{"compound": "MnCo2In3", "space_group": "P4/mmm", "method": "r²SCAN", "compression modulus [GPa]": 78}
{"compound": "Pt4Ti3", "space_group": "I4/mmm", "method": "PET-OMat-S (machine-learned potential)", "compression modulus [GPa]": 173}
{"compound": "Nb2NiSb", "space_group": "P21/m", "system": "on the lattice of Nb2NiAs", "method": "PET-OMat-S (machine-learned potential)", "compression modulus [GPa]": 252}
{"compound": "Zr2LaNaO6", "space_group": "C2/c", "method": "MACE-MPA-0 (machine-learned potential)", "compression modulus [GPa]": 61}
{"compound": "Ar", "space_group": "R-3m", "method": "r²SCAN+D3(BJ)", "compression modulus [GPa]": 3, "observed": "Ar (solid, Fm-3m): bulk modulus 2.7 GPa (temperature above 0 K)"}
{"compound": "Ag2Pd5Mg", "space_group": "I4/mmm", "method": "HSE06", "compression modulus [GPa]": 129}
{"compound": "Co2VNb3Si4", "space_group": "C2", "method": "r²SCAN", "compression modulus [GPa]": 218}
{"compound": "ordered In0.5Ga0.5Te", "space_group": "P3m1", "method": "rev-vdW-DF2", "compression modulus [GPa]": 23}
{"compound": "Cu7Ag", "space_group": "P2/m", "method": "PET-OMat-S (machine-learned potential)", "compression modulus [GPa]": 133}
{"compound": "HfY4Ge3O14", "space_group": "R-3m", "method": "SevenNet-0+D3(BJ) (machine-learned potential)", "compression modulus [GPa]": 190}
{"compound": "NiCu3Al3", "space_group": "R3m", "method": "EAM (force field)", "remark": "doubtful: it relaxed to a cell whose proportions differ from the given one's by over 8%", "compression modulus [GPa]": 84}
{"compound": "Hf2CSb", "space_group": "P6_3/mmc", "method": "r²SCAN", "compression modulus [GPa]": 153}
{"compound": "NiPtCu6", "space_group": "P4/mmm", "method": "PET-OMat-S (machine-learned potential)", "compression modulus [GPa]": 162}
{"compound": "NiNa2H4", "space_group": "I4/mmm", "method": "PET-OMat-S (machine-learned potential)", "compression modulus [GPa]": 40}
{"compound": "PtNi3Cu2", "space_group": "P-3m1", "method": "PBEsol", "compression modulus [GPa]": 212}
{"compound": "Mg2CdSnSe4", "space_group": "C2", "method": "SevenNet-l3i5 (machine-learned potential)", "compression modulus [GPa]": 55}
{"compound": "Hf3Si4C7", "space_group": "R3m", "method": "SevenNet-0 (machine-learned potential)", "compression modulus [GPa]": 192}
{"compound": "Ag2BrI", "space_group": "P4/mmm", "method": "PBEsol+D3", "compression modulus [GPa]": 64}
{"compound": "CaTiSeO6", "space_group": "P312", "system": "on the lattice of CaGeSeO6", "method": "PBEsol", "compression modulus [GPa]": 131}
{"compound": "Ni2Co5Ge4", "space_group": "P3m1", "method": "MACE-MPA-0 (machine-learned potential)", "compression modulus [GPa]": 163}
{"compound": "Cu2Pt3Ba", "space_group": "P6/mmm", "method": "PBEsol", "compression modulus [GPa]": 147}
{"compound": "Cr5MgSe8", "space_group": "F-43m", "method": "PET-OMat-S (machine-learned potential)", "compression modulus [GPa]": 67}
{"compound": "ZnCoRhTi", "space_group": "F-43m", "method": "SevenNet-0 (machine-learned potential)", "compression modulus [GPa]": 174}
{"compound": "CrCsS2O8", "space_group": "P-3", "method": "PBEsol", "compression modulus [GPa]": 31}